Computed values

crystal, system, theory, remark, result
methylated amorphous SiO2 with 2.8 Si-CH3/nm² and 1.4 OH/nm² (model of SiOCH), "reaction O-H* + Ru(tmm)(CO)3 → O-Ru(CO)3(tmm·H)* (Ru(tmm)(CO)3 = tricarbonyl(trimethylenemethane)ruthenium) at a full inhibitor layer of (dimethylamino)dimethyl(octyl)silane (bound by SiMe2(nOct)(NMe2) + H* → SiC10H23* + C2H7N; 0.7 per nm²), 1.45 nm² slab cell, gas phase at 10 Pa", transition-state theory on HSE06-D3(BJ)//r²SCAN+rVV10, "not checked against measurements; one patch of a glass that a learned potential made; the product can fall back, so it assumes a further step that takes 1 s; the slab may have a lower form; with estimated vibrations", "log10 of the site-normalized net reaction rate in s⁻¹ at 150 °C, with competing channels neglected -31.9; log10 of the site-normalized net reaction rate in s⁻¹ at 250 °C, with competing channels neglected -28.4; log10 of the site-normalized net reaction rate in s⁻¹ at 350 °C, with competing channels neglected -26.1"
bare W(110), "reaction Zr(NMe2)4 → C8H23N4Zr* + H* (by C-H scission; Zr(NMe2)4 = tetrakis(dimethylamido)zirconium), 1.13 nm² cell, gas at 10 Pa", transition-state theory on rev-vdW-DF2//r²SCAN+rVV10, this method missed its lab check on sticking probabilities, "log10 of the site-normalized net reaction rate in s⁻¹ at 150 °C, with competing channels neglected 4.2; log10 of the site-normalized net reaction rate in s⁻¹ at 250 °C, with competing channels neglected 4.1; log10 of the site-normalized net reaction rate in s⁻¹ at 350 °C, with competing channels neglected 4.1; log10 of the site-normalized net reaction rate in s⁻¹ at 450 °C, with competing channels neglected 4.1"
amorphous Al2O3 with 7.2 OH per nm², "reaction Hf(MeCp)2Me(OMe) → Hf(MeCp)2(OMe)* + Me* (Hf(MeCp)2Me(OMe) = methoxo(methyl)bis(methylcyclopentadienyl)hafnium), 2.22 nm² cell, gas at 10 Pa", transition-state theory on HSE06-D3(BJ)//r²SCAN+rVV10, "r2SCAN+rVV10 missed its lab check on sticking probabilities; includes a rearrangement of the surface; one patch of a glass that a learned potential made; other bonds change too; the product can fall back, so it assumes a further step that takes 1 s; the slab has a lower form; with estimated vibrations", "log10 of the site-normalized net reaction rate in s⁻¹ at 150 °C, with competing channels neglected -8.6; log10 of the site-normalized net reaction rate in s⁻¹ at 250 °C, with competing channels neglected -10.5; log10 of the site-normalized net reaction rate in s⁻¹ at 350 °C, with competing channels neglected -11.8; log10 of the site-normalized net reaction rate in s⁻¹ at 450 °C, with competing channels neglected -12.8"
pristine Ru(0001), "reaction [C4H10O3P]H* + Ru(EtCp)2 → [C4H10O3P]Ru(EtCp)* + EtCpH (Ru(EtCp)2 = bis(ethylcyclopentadienyl)ruthenium) at a full inhibitor layer of butylphosphonic acid (bound by BuPO3H2 → PC4H10O3* + ½ H2; 5.7 per nm²), less one molecule per cell,, 1.57 nm² slab cell, gas phase at 10 Pa", transition-state theory on optB88-vdW//r²SCAN+rVV10, "not checked against measurements; from a constrained structure, not a true saddle; the final products' energy is unknown; the reference layer relaxed to a lower form; with estimated vibrations", "log10 of the site-normalized net reaction rate in s⁻¹ at 150 °C, with competing channels neglected -34.6; log10 of the site-normalized net reaction rate in s⁻¹ at 250 °C, with competing channels neglected -28.3; log10 of the site-normalized net reaction rate in s⁻¹ at 350 °C, with competing channels neglected -24.0"
amorphous HfO2 with 6.7 OH per nm², "reaction HfCl4 → HfCl3* + Cl* at a full inhibitor layer of butylamine (bound by BuNH2 + OH* → C4H10N* + H2O; 4.2 per nm²), less one molecule per cell,, 1.19 nm² cell, gas at 10 Pa", transition-state theory on r²SCAN+rVV10, "not checked against measurements; an unconfirmed saddle; one patch of a glass that a learned potential made; the product can fall back, so it assumes a further step that takes 1 s; with estimated vibrations", "log10 of the site-normalized net reaction rate in s⁻¹ at 150 °C, with competing channels neglected -3.5; log10 of the site-normalized net reaction rate in s⁻¹ at 250 °C, with competing channels neglected -2.8; log10 of the site-normalized net reaction rate in s⁻¹ at 350 °C, with competing channels neglected -2.4"
a-Si3N4 surface bearing 4.3 NH2 groups and 4.3 NH groups per nm², "reaction N-H* + Hf(NMe2)4 → N-Hf(NMe2)3* + HNMe2 (Hf(NMe2)4 = tetrakis(dimethylamido)hafnium) at a full inhibitor layer of benzotriazole (bound by benzotriazole + NH2* → C6H4N3* + NH3; 3.4 per nm²), less one molecule per cell,, 1.16 nm² slab cell, gas phase at 10 Pa", transition-state theory on HSE06-D3(BJ)//r²SCAN+rVV10, not checked against measurements; its edge-sharing tetrahedra may be unusually reactive; one patch of a glass that a learned potential made; the slab has a lower form; with estimated vibrations, "log10 of the site-normalized net reaction rate in s⁻¹ at 150 °C, with competing channels neglected -14.1; log10 of the site-normalized net reaction rate in s⁻¹ at 250 °C, with competing channels neglected -12.7; log10 of the site-normalized net reaction rate in s⁻¹ at 350 °C, with competing channels neglected -11.7"